Calculated properties

H-covered GaN(000-1), reaction SiH4(g) + H* → SiH3* + H2(g) (exchange with a surface group; the molecule's H atom bonds to the surface group's H atom, and the rest of the molecule stays on the surface) at a surface N atom, H on three top atoms in four, 1.05 nm² cell by HSE06-D3(BJ)//r2SCAN+rVV10 (remark: not checked against measurements) → activation energy from the adsorbed state 0.79 eV, apparent barrier referenced to separated reactants 0.18 eV, ΔE‡_rev (adsorbed products) 0.66 eV, overall reaction barrier, maximum energy rise from any state to a subsequent state, including product desorption 0.79 eV
Si0.5Ge0.5(100)-(2×1), with one H on each dimer atom, etch step (*Ge)(*GeH)(*Si)SiF + HF(g) → (*Ge)(*GeH)SiF2 + *SiH (HF breaking the Si-Si back bond), at the Si that starts bonded to F at 1.61, Si at 2.36, Ge at 2.40 and Ge at 2.46 Å, whose 2.36 Å bond breaks, 1.22 nm² cell by RPBE//r2SCAN+rVV10 (remark: r2SCAN+rVV10 missed its lab check on barriers; one random arrangement of the alloy) → activation energy from the adsorbed state 1.59 eV, ΔE‡ measured from the separated reactants 1.53 eV, energy barrier for the reverse reaction 2.03 eV
OH-terminated amorphous SiO2 (4.1 OH nm⁻²), reaction iPrOH → OiPr* + H* (by O-H scission, opening one of the surface's Si-O bonds; iPrOH = isopropanol), 1.45 nm² cell by optB88-vdW//r2SCAN+rVV10 (remark: r2SCAN+rVV10 missed its lab check on barriers; a higher saddle may lie on the way; a lower path may exist; one patch of a glass that a learned potential made; the slab has a lower form) → activation barrier from the adsorbed state 1.50 eV, transition-state energy referenced to the reactants at infinite separation 0.28 eV
otherwise hydrogen-terminated Si(001) 2x1 surface with rebonded SB-type steps, reaction B(CH3)3(g) → B(CH3)2* + CH3* (dissociative adsorption) at two neighbouring rebonded atoms at a step's foot (bare Si and bare Si), 4.73 nm² cell by ωB97M-V//r2SCAN+rVV10 (remark: r2SCAN+rVV10 missed its lab check on barriers) → activation energy from the adsorbed state 0.08 eV, apparent barrier referenced to separated reactants -0.65 eV, activation energy for the back reaction 2.04 eV
Ir(111) bearing 3.9 terrace O per nm², etch step *IrO2 + *O → IrO3(g) (the Ir is an adatom, and takes O from the terrace), 1.02 nm² cell by RPBE//r2SCAN+rVV10 (remark: not checked against measurements; a higher saddle may lie on the way; its electronic state is in doubt) → activation barrier 1.02 eV, barrier for the reverse step, starting from the adsorbed products 0.22 eV
AlN(0001) with 0.75 ML NH2 and 0.25 ML NH3 on the surface Al atoms, after the reaction N-H* + MoOCl4 → N-MoOCl3* + HCl, reaction MoOCl3* + H2 → MoHOCl2* + HCl, 1.00 nm² cell by ωB97M-V//r2SCAN+rVV10 (remark: not checked against measurements; the polar slab has an unscreened field; the precursor's own reaction is doubtful; the reference surface relaxed to a lower form) → activation barrier from the adsorbed state 1.24 eV, transition-state energy referenced to the reactants at infinite separation 1.12 eV, reaction energy from the separated reactants to the adsorbed products 0.96 eV, reaction energy from the separated reactants to the separated products 1.19 eV, by-product desorption energy 0.23 eV
clean ZnO(10-10) surface (wurtzite, B4), reaction Hf(NEtMe)4 → Hf(NEtMe)3* + NEtMe* (dissociative adsorption), 1.34 nm² cell by rev-vdW-DF2//r2SCAN+rVV10 (remark: r2SCAN+rVV10 missed its lab check on barriers; a higher saddle may lie on the way; a lower path may exist; crowded by its periodic images; other bonds change too; the saddle covers only a later part of the step) → activation energy from the adsorbed state 0.71 eV, apparent barrier referenced to separated reactants -2.58 eV, reverse barrier from an intermediate 0.49 eV
OH-terminated amorphous Al2O3 (7.2 OH nm⁻²), reaction O-H* + SnCl4 → O-SnCl3* + HCl, 1.11 nm² cell by HSE06-D3(BJ)//r2SCAN+rVV10 (remark: r2SCAN+rVV10 missed its lab check on barriers; one patch of a glass that a learned potential made; other bonds change too; the products lie above the transition state; the slab has a lower form) → activation barrier from the adsorbed state 0.59 eV, transition-state energy referenced to the reactants at infinite separation -1.06 eV
chlorinated monoclinic HfO2(-111), with 2.3 terminal Cl and 6.9 bridging Cl per nm², reaction Cl* + SiMe3(NMe2) → NMe2* + SiMe3Cl (SiMe3(NMe2) = (dimethylamino)trimethylsilane), 1.31 nm² cell by HSE06-D3(BJ)//r2SCAN+rVV10 (remark: r2SCAN+rVV10 missed its lab check on barriers; includes the strain of a crowded layer) → activation barrier from the adsorbed state 3.10 eV, transition-state energy referenced to the reactants at infinite separation 2.46 eV
disordered RuO2/Ru(0001) with 3.8 OH nm⁻², a stand-in for ruthenium's native oxide, reaction O-H* + Ru(tmm)(CO)3 → O-Ru(CO)3(tmm·H)* (Ru(tmm)(CO)3 = tricarbonyl(trimethylenemethane)ruthenium), 1.57 nm² cell by rev-vdW-DF2//r2SCAN+rVV10 (remark: r2SCAN+rVV10 missed its lab check on barriers; a lower path may exist; includes a change of the surface's moments; its electronic state is in doubt; one patch of a glass that a learned potential made; the adsorbed molecule has a nearly broken bond) → activation barrier from the adsorbed state 0.70 eV
amorphous Si3N4 with 4.3 F and 4.3 NH per nm², reaction aniline → NHPh* + H* (by N-H scission, opening one of the surface's Si-N bonds), 1.16 nm² cell by optB88-vdW//r2SCAN+rVV10 (remark: r2SCAN+rVV10 missed its lab check on barriers; its edge-sharing tetrahedra may be unusually reactive; one patch of a glass that a learned potential made; the slab has a lower form) → activation barrier from the adsorbed state 1.12 eV, transition-state energy referenced to the reactants at infinite separation 0.13 eV
W(110), with half a layer of O in threefold hollows (2×1), etch step HF(g) → F (on 1 W) + H (on 1 O) (HF splitting its H-F bond, starting over W and O), 1.13 nm² cell by r2SCAN+rVV10 (remark: not checked against measurements) → activation energy from the adsorbed state 0.03 eV, energy of the TS referenced to the separated reactants -0.39 eV, energy barrier for the back reaction 0.37 eV, Ea,overall (largest rise from any state to a later one) 0.03 eV
amorphous Si2N2O functionalized with NH2 at 1.7/nm², OH at 3.4/nm² and NH at 3.4/nm², reaction N-H* + MoCl5 → N-MoCl4* + HCl, 1.18 nm² cell by optB88-vdW//r2SCAN+rVV10 (remark: r2SCAN+rVV10 missed its lab check on barriers; includes a surface proton's move; its edge-sharing tetrahedra may be unusually reactive; one patch of a glass that a learned potential made; the slab has a lower form) → activation barrier from the adsorbed state 0.94 eV
Si22C22O33H66 supercell representing low-k OSG (SiCOH) with one terminal methyl per Si, reaction Si-O + H2O → Si-OH + H-O of one molecule with one Si-O bond, at the bond with the lowest transition state found by rev-vdW-DF2 on r2SCAN+rVV10 geometries (remark: barely checked against measurements; the glass is a bond-switching model; probably about 0.2 eV too low, to judge by coupled cluster on molecules) → reaction barrier measured from the molecule's most stable state beside the bond 1.09 eV
amorphous MoO3, OH coverage 4.1 nm⁻² (native MoOx model), reaction RuO4 → RuO4 (which only trades O with the surface, and is left with no bond to it), 1.46 nm² cell by r2SCAN+rVV10 (remark: this method missed its lab check on barriers; from a constrained structure, not a true saddle; one patch of a glass that a learned potential made) → activation barrier from the adsorbed state 1.11 eV, transition-state energy referenced to the reactants at infinite separation 0.52 eV
Ru (0001), bare, reaction Ru(EtCp)2 → C14H17Ru* + H* (by C-H scission; Ru(EtCp)2 = bis(ethylcyclopentadienyl)ruthenium), 1.01 nm² cell by rev-vdW-DF2//r2SCAN+rVV10 (remark: r2SCAN+rVV10 missed its lab check on barriers; a higher saddle may lie on the way; crowded by its periodic images; the adsorbed molecule has a nearly broken bond) → activation barrier from the adsorbed state 0.38 eV